[r2SCAN on HSE06 geometries] GaN, F_{N}-Zn_{Ga} pair, charge 0, spin 1/2, about C1 symmetry, nucleus: Ga with 4 N at 1.94 to 1.95 Å, 3.16 Å from the atom with the most spin (remark: this charge is never the stable one): ⁶⁹Ga quadrupolar coupling constant C_Q = -3.01 MHz, local spin population from Voronoi analysis = 0.010 electrons
[DD-PBE0 on HSE06 geometries] beta-Ga2O3 (space group #12), Al_{Ga}-Li_{Ga} pair, charge -1, spin 1/2, on the Ga site with 4 O at a mean 1.84 Å and the Ga site with 6 O at a mean 2.00 Å, about C1 symmetry, nucleus: Ga with 6 O at 1.93 to 2.09 Å, 2.01 Å from the atom with the most spin: ⁶⁹Ga quadrupolar coupling constant C_Q = 13.4 MHz, local spin population from Voronoi analysis = -0.007 electrons